First-principles data

r2SCAN meta-GGA gives LiMgF3 [R3c] a net moment of 0.00 μB/atom.